{"formula": "SbSe3Y", "sg": "No. 160", "xc": "r2SCAN", "density [g/cm³]": 5.21, "energy above competing phases [meV/atom]": 58, "cohesive energy [eV/atom]": 4.03}
{"formula": "CsErHgSe3", "sg": "No. 63", "xc": "HSEsol", "remark": "4f levels left out", "theoretical band gap [eV]": 2.29}
{"formula": "FeMn3", "sg": "No. 71", "xc": "r²SCAN+rVV10", "gain of a non-collinear order over the lowest collinear one [meV per magnetic atom]": 13.5, "gain of a non-collinear order with the crystal held [meV per magnetic atom]": 7.0, "gain of a non-coplanar order over the lowest flat or collinear one [meV per magnetic atom]": 0.0, "gain of the lowest order found, collinear or not, over the try's own [meV per magnetic atom]": 13.5, "angle between the nearest spins that lie on no one line [°]": 96, "net moment per magnetic atom with spins free to turn [μB]": 0.00}
{"formula": "Cu2Ga2SSe3", "sg": "No. 5", "xc": "perturbation theory (r²SCAN)", "electronic permittivity, as AMSET was given it": 8.8}
{"formula": "BeTe4Zn3", "sg": "No. 121", "case": "temperature: 300, grain: 20", "xc": "r²SCAN+rVV10", "lattice thermal conductivity in its best direction at 300 K by the Boltzmann equation in r2SCAN [W/(m K)]": 16.15, "mean lattice thermal conductivity with one isotope of each element at 300 K by the Boltzmann equation in r2SCAN [W/(m K)]": 16.49, "share of the heat-carrying phonons' scattering that is by four-phonon collisions at 300 K by the Boltzmann equation in r2SCAN [%]": 14.3, "free path beyond which half of the heat is carried at 300 K by the Boltzmann equation in r2SCAN [nm]": 355.2, "lattice thermal conductivity along a at 300 K by the Boltzmann equation in r2SCAN [W/(m K)]": 16.15, "lattice thermal conductivity along b at 300 K by the Boltzmann equation in r2SCAN [W/(m K)]": 16.15}
{"formula": "S4Sn3Sr", "sg": "No. 6", "xc": "r²SCAN+rVV10", "shear modulus [GPa]": 25, "Young's modulus [GPa]": 62}
{"formula": "O3SrZn2", "sg": "No. 36", "case": "temperature: 300", "xc": "r2SCAN", "lattice thermal conductivity in its best direction at 300 K by the Boltzmann equation in r2SCAN [W/(m K)]": 5.22, "mean lattice thermal conductivity with one isotope of each element at 300 K by the Boltzmann equation in r2SCAN [W/(m K)]": 4.56, "share of the heat-carrying phonons' scattering that is by four-phonon collisions at 300 K by the Boltzmann equation in r2SCAN [%]": 8.9, "free path beyond which half of the heat is carried at 300 K by the Boltzmann equation in r2SCAN [nm]": 14.9, "lattice thermal conductivity along a at 300 K by the Boltzmann equation in r2SCAN [W/(m K)]": 3.51, "lattice thermal conductivity along b at 300 K by the Boltzmann equation in r2SCAN [W/(m K)]": 4.79}
{"formula": "CHf3S3", "sg": "No. 160", "xc": "r2SCAN", "net moment [μB per atom]": 0.00}
{"formula": "Br6IrMn(130) surface", "sg": "No. 12", "xc": "r2SCAN", "work function [eV]": 6.30}
{"formula": "Cu4O3", "sg": "No. 141", "xc": "harmonic phonons (r²SCAN, with PBEsol+U's Born charges)", "zero-point energy by r2SCAN [meV per atom]": 57.8, "top of the phonon spectrum by r2SCAN [cm⁻¹]": 668, "lowest phonon among the waves that double the cell (negative if imaginary) by r2SCAN [cm⁻¹]": 38, "ratio of the lowest phonon gap's upper edge to its lower (1 if there is no gap) by r2SCAN": 1, "harmonic heat capacity per volume at 298 K by r2SCAN [MJ/(m³·K)]": 2.8}
{"formula": "SrCo2As2", "sg": "I4/mmm", "xc": "r2SCAN", "shear modulus [GPa]": 42, "Young's modulus [GPa]": 105}
{"formula": "CeHf7O16", "sg": "P-1", "xc": "r2SCAN", "free path beyond which half of the heat is carried at 300 K by the Boltzmann equation in r2SCAN [nm]": 32.1, "share of the heat-carrying phonons' scattering that is by four-phonon collisions at 300 K by the Boltzmann equation in r2SCAN [%]": 6.4}